{"compound": "V2CaO4", "space_group": "Cmcm, orthorhombic", "system": "substitutional Ni impurity at the vanadium site, 1 in 12", "method": "DFT (PBEsol)", "remark": "doubtful", "density of states within about 0.4 eV of the Fermi level [states/eV per atom]": 0.448}
{"compound": "NbW3S7Te", "space_group": "P3m1", "system": "N substituting for S (site 4 of 7), 1 in 21", "method": "DFT-LDA", "density of states within about 0.4 eV of the Fermi level [states/eV per atom]": 0.286}
{"compound": "SnCdCu2SeTe3", "space_group": "Cm, monoclinic", "system": "substitutional P impurity at the Te site (site 2 of 2), 16.7% P", "method": "DFT (PBEsol)", "density of states within about 0.4 eV of the Fermi level [states/eV per atom]": 0.367}
{"compound": "WTaTi3C5", "space_group": "R3m, rhombohedral", "system": "neutral vacant Ti site (site 2 of 3), 40-atom cell", "method": "r2SCAN+rVV10+SOC", "density of states within about 0.4 eV of the Fermi level [states/eV per atom]": 0.269}
{"compound": "Cu6CaSb4", "space_group": "P3, trigonal", "method": "HSEsol", "density of states within about 0.4 eV of the Fermi level [states/eV per atom]": 0.306}
{"compound": "V3S4", "space_group": "P6_3/m, hexagonal", "system": "substitutional B impurity at the S site (6-fold site), 1 in 16", "method": "N12", "density of states within about 0.4 eV of the Fermi level [states/eV per atom]": 0.625}
{"compound": "Ga4AlBN4Bi2", "space_group": "Cm, monoclinic", "method": "DFT (PBEsol)", "density of states within about 0.4 eV of the Fermi level [states/eV per atom]": 0.227, "highest zone-centre vibration of the computed cell [cm⁻¹]": 1534}
{"compound": "Mo3Zn", "space_group": "Pm-3n", "system": "Cd substituting for Zn, 1 in 8", "method": "DFT (PBEsol)", "density of states within about 0.4 eV of the Fermi level [states/eV per atom]": 0.704}
{"compound": "body-centered cubic Au", "system": "Co at a substitutional site, 6.25% Co", "method": "DFT-LDA", "density of states within about 0.4 eV of the Fermi level [states/eV per atom]": 0.522, "spin polarisation near the Fermi level [%]": -41.80, "net spin moment of the cell [μB]": 1.541, "largest spin moment on one atom [μB]": 1.623}
{"compound": "HfTa2Nb3N6", "space_group": "P-6m2", "method": "HSEsol", "density of states within about 0.4 eV of the Fermi level [states/eV per atom]": 0.152}
{"compound": "GaIn2P2As", "space_group": "P-3m1, trigonal", "system": "substitutional Sn impurity at the As site, 1 in 4", "method": "BEEF-vdW", "density of states within about 0.4 eV of the Fermi level [states/eV per atom]": 0.434}
{"compound": "L12 SnPt3", "system": "substitutional Al impurity at the Pt site, 1 in 24", "method": "DFT (PBEsol)", "density of states within about 0.4 eV of the Fermi level [states/eV per atom]": 0.377}
{"compound": "Ti5Si", "space_group": "R32, rhombohedral", "method": "DFT (r2SCAN)", "density of states within about 0.4 eV of the Fermi level [states/eV per atom]": 0.868}
{"compound": "β1-Cu3Al", "space_group": "Fm-3m", "system": "Ge substituting for Al, 1 in 8", "method": "rev-vdW-DF2", "density of states within about 0.4 eV of the Fermi level [states/eV per atom]": 0.272}
{"compound": "Ba2Ag3Al4Sn", "space_group": "P-4m2", "method": "DFT (r2SCAN)", "density of states within about 0.4 eV of the Fermi level [states/eV per atom]": 0.509}
{"compound": "AlWNb6", "space_group": "Pm-3, cubic", "system": "neutral antisite Al on the W sublattice, 32-atom cell", "method": "r2SCAN+D3(BJ)", "density of states within about 0.4 eV of the Fermi level [states/eV per atom]": 0.850}
{"compound": "Hf2Be17", "space_group": "R-3m, rhombohedral", "system": "neutral vacant Hf site, 38-atom cell", "method": "DFT-LDA", "density of states within about 0.4 eV of the Fermi level [states/eV per atom]": 0.171}
{"compound": "WNb5C3", "space_group": "P3m1, trigonal", "system": "substitutional Ta impurity at the W site, 1 in 4", "method": "rVV10", "density of states within about 0.4 eV of the Fermi level [states/eV per atom]": 0.445}
{"compound": "MoCu3Te4", "space_group": "P-43m", "system": "P substituting for Te, 1 in 16", "method": "SG4", "density of states within about 0.4 eV of the Fermi level [states/eV per atom]": 0.577}
{"compound": "V", "space_group": "Im-3m", "system": "Ti substituting for V, 12.5% Ti", "method": "DFT (r2SCAN)", "density of states within about 0.4 eV of the Fermi level [states/eV per atom]": 1.673}
{"compound": "W", "space_group": "Pm-3n, cubic", "system": "Li at a substitutional site (12-fold site), 1 in 32", "method": "DFT (PBEsol)", "density of states within about 0.4 eV of the Fermi level [states/eV per atom]": 0.472}
{"compound": "infinite-layer SrCuO2", "space_group": "P4/mmm", "system": "Rh substituting for Sr, 1 in 8", "method": "r2SCAN+D3(BJ)", "density of states within about 0.4 eV of the Fermi level [states/eV per atom]": 0.214}
{"compound": "Sr3MgAl8", "space_group": "R3m", "system": "neutral Mg vacancy, 48-atom cell", "method": "DFT (r2SCAN)", "density of states within about 0.4 eV of the Fermi level [states/eV per atom]": 0.488}
{"compound": "MnCuYGe2", "space_group": "I-4m2, tetragonal", "system": "neutral antisite Ge on the Cu sublattice, 25-atom cell", "method": "DFT (PBEsol)", "density of states within about 0.4 eV of the Fermi level [states/eV per atom]": 0.497, "spin polarisation near the Fermi level [%]": -31.36, "net spin moment of the cell [μB]": 14.84, "largest spin moment on one atom [μB]": 2.816}